Computed values

TaNbCN (space group P3m1, No. 156) ((0001) in-plane biaxial strain of +0.5%) was studied in GGA-PBEsol, where its density of states within about 0.2 eV of the Fermi level equals 0.417 states/eV per atom and its mean Fermi velocity equals 4.555 10⁵ m/s.

A sheet of HfNbS4 (-2% biaxial strain in its plane) was studied in GGA-PBEsol, where its density of states within about 0.2 eV of the Fermi level equals 0.331 states/eV per atom, its energy relative to the unstrained cell equals 10.22 meV/atom and its mean in-plane stress, positive in tension equals -2.378 N/m.

Co4BC (space group I422, No. 97) (spin polarisation off) was studied in DFT-LDA, where its density of states within about 0.2 eV of the Fermi level equals 1.571 states/eV per atom and its energy relative to the ferromagnetic start equals 15.06 meV per Co atom.

Within GGA-PBEsol, PbSiAs2 (space group R3m, No. 160) is found to have a density of states within about 0.2 eV of the Fermi level of 0.456 states/eV per atom and a mean Fermi velocity of 6.794 10⁵ m/s.

ordered Hf1.5Ti0.5N (space group Amm2, No. 38) was studied in GGA-PBE, where its density of states within about 0.2 eV of the Fermi level equals 0.438 states/eV per atom.

HgCdS2 (space group P4/mmm) (on the lattice of HgZnS2) was studied in PBE+D3(BJ), where its density of states within about 0.2 eV of the Fermi level equals 0.233 states/eV per atom and its mean Fermi velocity equals 5.936 10⁵ m/s.

MnWF6 (space group R-3) (-0.8% biaxial strain in the (0001) plane) was studied in GGA-PBE, where its density of states within about 0.2 eV of the Fermi level equals 0.825 states/eV per atom, its spin polarisation near the Fermi level equals -100 % and its largest spin moment on one atom equals 4.517 μB.

Within GGA-PBE, Ta2VC3 (space group I4/mmm, No. 139) ((001) in-plane biaxial strain of +0.75%) is found to have a density of states within about 0.2 eV of the Fermi level of 0.414 states/eV per atom, an energy relative to the unstrained cell of 2.964 meV/atom and a mean in-plane stress, positive in tension of 5.670 GPa.

Within PW91, ZrCoNiSi2 (space group I-4m2, No. 119) is found to have a density of states within about 0.2 eV of the Fermi level of 0.698 states/eV per atom, a spin polarisation near the Fermi level of 11.08 % and a largest spin moment on one atom of 0.346 μB.

RuCo4Cu (space group C2/m, No. 12) (-2.4% axial strain in the [100] direction) was studied in GGA-PBE, where its density of states within about 0.2 eV of the Fermi level equals 1.279 states/eV per atom, its spin polarisation near the Fermi level equals -33.02 %, its largest spin moment on one atom equals 1.513 μB, its energy relative to the unstrained cell equals 6.686 meV/atom and its uniaxial stress, positive in tension equals -8.016 GPa.

Within PBE+rVV10L, VSnS4 (space group P-3m1, No. 164) (remark: doubtful) is found to have a density of states within about 0.2 eV of the Fermi level of 0.297 states/eV per atom and a spin polarisation near the Fermi level of 90.53 %.

Within TPSS, Nb2AsP (space group Imm2) (-1% biaxial strain in the (001) plane) (remark: doubtful) is found to have a density of states within about 0.2 eV of the Fermi level of 0.183 states/eV per atom.

AlB3N2P2 (space group Pmm2) was studied in GGA-PBEsol (remark: doubtful), where its density of states within about 0.2 eV of the Fermi level equals 0.107 states/eV per atom.

Within optB86b-vdW, RuCoNiSi6 (space group I4mm, No. 107) (pressurized to 1.5 GPa) is found to have a density of states within about 0.2 eV of the Fermi level of 0.369 states/eV per atom.

Pt2Mo-type VNi2 (space group Immm) (-1% uniaxial strain along [010]) was studied in GGA-PBEsol, where its density of states within about 0.2 eV of the Fermi level equals 0.848 states/eV per atom, its mean Fermi velocity equals 3.468 10⁵ m/s, its energy relative to the unstrained cell equals 0.582 meV/atom and its uniaxial stress, positive in tension equals -1.399 GPa.

Within PW91, PtAl2 (space group I4/mmm) (-2% biaxial strain in the (001) plane) is found to have a density of states within about 0.2 eV of the Fermi level of 0.226 states/eV per atom, a mean Fermi velocity of 9.910 10⁵ m/s, an energy relative to the unstrained cell of 11.34 meV/atom and a mean in-plane stress, positive in tension of -5.957 GPa.

Within revPBE, Mo2Rh (space group Fm-3m, No. 225) (pressurized to 3 GPa) is found to have a density of states within about 0.2 eV of the Fermi level of 1.065 states/eV per atom and a mean Fermi velocity of 3.836 10⁵ m/s.

Within GGA-PBEsol, ordered Zr0.25Ti0.75Si0.75Ge0.25 (space group Pm, No. 6) is found to have a density of states within about 0.2 eV of the Fermi level of 0.291 states/eV per atom.

BiI (space group Fm-3m, No. 225) was studied in DFT-LDA, where its density of states within about 0.2 eV of the Fermi level equals 0.791 states/eV per atom, its mean Fermi velocity equals 10.94 10⁵ m/s and its energy relative to the C2/m structure equals 498.0 meV/atom.

Y2PCl3 (space group P4/mmm, No. 123) was studied in rSCAN, where its density of states within about 0.2 eV of the Fermi level equals 0.171 states/eV per atom.

Ta2Nb2CN3 (space group P4/mmm, No. 123) (pressurized to 4 GPa) was studied in revTPSS, where its density of states within about 0.2 eV of the Fermi level equals 0.459 states/eV per atom.

ordered Zr0.5Ti0.5Si0.5Ge0.5 (space group Pm, No. 6) (pressurized to 8 GPa) was studied in GGA-PBE, where its density of states within about 0.2 eV of the Fermi level equals 0.487 states/eV per atom.

NbMoN2 (space group P-3m1, No. 164) (-3% axial strain in the [0001] direction) was studied in DFT-LDA, where its density of states within about 0.2 eV of the Fermi level equals 0.371 states/eV per atom, its energy relative to the unstrained cell equals 22.38 meV/atom and its uniaxial stress, positive in tension equals -23.60 GPa.

NiAs-type FeTe was studied in GGA-PBEsol, where its density of states within about 0.2 eV of the Fermi level equals 0.835 states/eV per atom, its mean Fermi velocity equals 3.491 10⁵ m/s, its spin polarisation near the Fermi level equals -9.18 % and its largest spin moment on one atom equals 1.506 μB. As measured, FeTe (P4/nmm) has an ordered moment of 2.3 μB (for Fe, approximate).

Within GGA-PBEsol, RhCo4Ni (space group P3m1, No. 156) (pressurized to 2 GPa) is found to have a density of states within about 0.2 eV of the Fermi level of 1.265 states/eV per atom, a spin polarisation near the Fermi level of -44.39 % and a largest spin moment on one atom of 1.697 μB.

AsMn2SbO6 (space group R3m, No. 160) ((0001) in-plane biaxial strain of +1.5%) was studied in GGA-PBEsol, where its density of states within about 0.2 eV of the Fermi level equals 0.154 states/eV per atom, its spin polarisation near the Fermi level equals 100 % and its largest spin moment on one atom equals 3.709 μB.

Within PW91, La2Ag4PbGa (space group R-3m, No. 166) is found to have a density of states within about 0.2 eV of the Fermi level of 0.298 states/eV per atom.

B20 NiSi (+2.4% axial strain in the [111] direction) was studied in GGA-PBEsol, where its density of states within about 0.2 eV of the Fermi level equals 0.344 states/eV per atom, its energy relative to the unstrained cell equals 3.796 meV/atom and its uniaxial stress, positive in tension equals 4.528 GPa.

Within WC, PbSrGe2O6 (space group P4/mmm, No. 123) (fixed BaSrGe2O6 cell) (remark: doubtful) is found to have a density of states within about 0.2 eV of the Fermi level of 0.048 states/eV per atom.

CoCuAl3 (space group I4mm, No. 107) ((001) in-plane biaxial strain of +2%) was studied in GGA-PBE, where its density of states within about 0.2 eV of the Fermi level equals 0.401 states/eV per atom and its mean in-plane stress, positive in tension equals 1.949 GPa.

rutile PdO2 (pressurized to 8 GPa) was studied in PW91, where its density of states within about 0.2 eV of the Fermi level equals 0.805 states/eV per atom.

Within AM05, NiCu3 (space group Pmmm, No. 47) (remark: doubtful) is found to have a density of states within about 0.2 eV of the Fermi level of 0.536 states/eV per atom.